Calculated properties

At the transition-state theory on rev-vdW-DF2//r²SCAN+rVV10 (no better than guessing on published processes) level, the initial uptake of (cyclopentadienyl)tris(dimethylamido)hafnium after the inhibitor acetylacetone (enol) (100 Pa; a layer with a one-molecule gap in each cell wherever it stays) on pristine W(110) compared to a-SiO₂ with a surface OH density of 4.1 per nm² (precursor at 10 Pa) (remark: this method missed its lab check on sticking probabilities; first steps on ideal surfaces, not a film's selectivity; one patch of a glass that a learned potential made; the slab has a lower form; this approach missed its lab check on selectivity; uptake on W(110) may be too high) shows a log10 of the uptake rate on W(110) over that on SiO2 (250 °C) of -3.0 and a log10 of the uptake rate on W(110) over that on SiO2 (350 °C) of -4.2.